Simulation summary

Calculations on the ordered Sc₀.₄In₀.₄Al₀.₂N(010) surface (Imm2, no. 44) (9.2 Å film) with PET-MAD-S 1.6 (machine-learned potential) yield a surface energy per unit area of 1.07 J/m^2.

With PBE0, we obtain for ordered CdS₀.₂₅Se₀.₅Te₀.₂₅ (Pm, no. 6) a theoretical largest energy gap near the Fermi level of 1.954 eV and a theoretical highest occupied to lowest unoccupied eigenvalue gap of 1.954 eV.